First-principles data

CaMg5Sn6 [C2/m], (0 1 0)-oriented surface, 14.3 Å film
functional: PBEsol
surface formation energy: 0.59 J/m^2

LiAg3Ru2O6 [C2/m], (0 1 0)-oriented surface, 8.9 Å film
functional: r²SCAN+rVV10
remark: doubtful: it includes the strain energy of another functional's geometry
surface formation energy: 1.77 J/m^2

Rb2NaRhCl6 [P-3m1], (10-10) surface, 6.0 Å film
functional: LDA
remark: doubtful: it includes the strain energy of another functional's geometry
surface formation energy: 0.15 J/m^2

WNi2 [Immm], (1 1 0)-oriented surface, 8.5 Å film
functional: WC
remark: doubtful: it includes the strain energy of another functional's geometry
surface formation energy: 2.88 J/m^2

CaPd2Sn [P63/mmc], (10-10)-oriented surface, 3.9 Å film
functional: r²SCAN+D3(BJ)-ATM
surface formation energy: 1.40 J/m^2

LaIrGe2Si [I4mm], (100) surface, 4.4 Å film
functional: vdW-DF2
remark: doubtful: it includes the strain energy of another functional's geometry
surface formation energy: 0.68 J/m^2

Hg3ZnTe4 [I-42m], (1 0 0)-oriented surface, 6.4 Å film
functional: r²SCAN
remark: doubtful: the cells may differ in a second way, such as a distortion that only some of them made, so their differences needn't come from the stated change
surface formation energy: 0.38 J/m^2

NiCu2Al [I4/mmm], (1 0 0)-oriented surface, 7.0 Å film
functional: EAM (force field)
surface formation energy: 1.49 J/m^2

CaAg2Zn2 [I4/mmm], (1 0 0)-oriented surface, 4.2 Å film
functional: PBEsol
surface formation energy: 0.92 J/m^2

CsSrBr3 [R3c], (11-20)-oriented surface, 16.7 Å film
functional: PBEsol+D3(BJ)
remark: doubtful: it includes the strain energy of another functional's geometry
surface formation energy: 0.34 J/m^2

CoPd2Ni4 [R3m], (11-20)-oriented surface, 3.9 Å film
functional: SevenNet-l3i5 (machine-learned potential)
surface formation energy: 1.91 J/m^2

CsCaMnCl6 [C2], (1 0 0)-oriented surface, 3.5 Å film
functional: PBEsol+SOC
remark: doubtful: it includes the strain energy of another functional's geometry
surface formation energy: 0.15 J/m^2

rutile MoO2, (1 1 0)-oriented surface, 10.4 Å film
functional: PET-MAD-S 1.6 (machine-learned potential)
surface formation energy: 1.58 J/m^2

CuFeSb [R3m], (11-20) surface, 4.1 Å film
functional: HSE06
remark: doubtful: it includes the strain energy of another functional's geometry
surface formation energy: 0.77 J/m^2

Sc3O [R-3c], (10-10)-oriented surface, 4.8 Å film
functional: LDA
remark: doubtful: it includes the strain energy of another functional's geometry
surface formation energy: 1.50 J/m^2

Zr3Ni2Si4 [C2/m], (0 1 0)-oriented surface, 7.8 Å film
functional: SevenNet-l3i5 (machine-learned potential)
surface formation energy: 1.67 J/m^2

Zr2AsN [P4/mmm], (1 1 0)-oriented surface, 7.6 Å film
functional: rev-vdW-DF2
remark: doubtful: it includes the strain energy of another functional's geometry
surface formation energy: 0.21 J/m^2

Ge3O4 [Pbam], (010) surface, 16.7 Å film
functional: MACE-MPA-0 (machine-learned potential)
surface formation energy: 0.28 J/m^2

LuNbO4 [C2/m], (001) surface, 6.7 Å film
functional: HISS+SOC
remark: doubtful: it includes the strain energy of another functional's geometry
surface formation energy: 1.17 J/m^2

KSrRhH6 [F-43m], (1 1 0)-oriented surface, 5.4 Å film
functional: HSE06
surface formation energy: 0.34 J/m^2

TiHfNbC3 [I4mm], (1 1 0)-oriented surface, 6.7 Å film
functional: PBEsol
surface formation energy: 1.73 J/m^2

HfTi2Sb [Cmcm], (001) surface, 7.8 Å film
functional: HSE06
remark: doubtful: it includes the strain energy of another functional's geometry
surface formation energy: 1.95 J/m^2

Ru2ZnAl3 [P4/mmm], (1 0 1)-oriented surface, 11.7 Å film
functional: r²SCAN
surface formation energy: 2.43 J/m^2

KHg2AlS4 [I222], (0 0 1)-oriented surface, 12.7 Å film
functional: PBEsol
surface formation energy: 0.16 J/m^2